## CH4* → CH3* + H* on the Si-terminated NbSi2(10-12) surface
optB88-vdW//rev-vdW-DF2 results
remark: not checked against measurements
reaction energy (each species adsorbed separately): -0.32 eV

## Si(100)-(2×1):Br with one Br on each dimer atom, etch step (*Si)2(*SiBr)SiBr + Br2(g) → (*Si)2SiBr2 + *SiBr2 (Br2 breaking the Si-Si dimer bond), 1.18 nm² surface cell
r2SCAN+rVV10 results
remark: not checked against measurements; a ligand bridges two atoms, which the equation doesn't show
reaction energy (from the separated reactants to the product): 0.07 eV